formula	space group	case	functional	lattice thermal conductivity [W/(m K)]	isotopically pure lattice thermal conductivity [W/(m K)]	lattice thermal conductivity in 100 nm grains [W/(m K)]	lattice thermal diffusivity [mm²/s]	heat capacity weighted anharmonic linewidth percent of frequency
dehydroxylated pyrophyllite (Al2Si4O11)	P-1	at 300 K	r²SCAN+rVV10	9.3	9.3	7.7	4.8	1.6